Simulation summary

Crystal	Case	Functional	Remark	Oxygen-17 quadrupolar coupling C_Q [MHz]
amorphous In-Ga-Zn-O (In:Ga:Zn = 4:2:3)	O atom (bonded to 1 In and 2 Ga; 3.73 Å from the defect) at an O vacancy holding one H (charge -1; as H on metal; the missing O was bonded to 2 In and 2 Ga; nearest metals In at 1.5 Å, Zn at 1.7 Å, In at 2.3 Å, Ga at 2.8 Å and Ga at 3.7 Å)	HSE06 on r²SCAN geometries	such values missed their lab check; a learned potential made the glass; metals trap two of the electrons, and in HSE06 such forms are almost never as stable as charge +1; the sign means little, as η is near 1	3.35